hexagonal SnCdBa (P6₃/mmc) by DFT-PBEsol → lowest q = 0 optical phonon frequency ν_opt (minus sign if imaginary) -26.18 cm^-1
hexagonal TlY₂CsS₄ (P6̄m2) by SCAN (remark: doubtful: the cell isn't fully relaxed) → electron effective mass 0.77 mₑ